Computed values

## Fe2B2O5 (iron(II) pyroborate) (space group P-1), Fe_B^{0} defect (site 1 of 2), 36 atoms/cell
r²SCAN results
density of electronic states g(E) within roughly 0.4 eV on either side of the Fermi level: 0.189 states/eV per atom
electron spin polarization in an energy window around EF: -99.88 %
net magnetic moment of the simulation cell (spin only): 37 Bohr magnetons
largest local spin magnetic moment μ_spin: 3.802 Bohr magnetons

## rock-salt indium(III) phosphide (space group Fm-3m), Pt_In defect, sublattice concentration 1/16
rMS-RPBEl results
remark: doubtful: it includes the strain energy of another functional's geometry
substitution energy: -1.02 eV

## LaIr2SnSb (space group Cmme), In_Sn defect, sublattice concentration 1/6
PBEsol results
substitution energy: 0.42 eV

## AlB2-type yttrium diboride (space group P6/mmm), (10-11)-oriented surface, d_slab = 11.4 Å
PBEsol results
γ_surf: 1.94 J m-2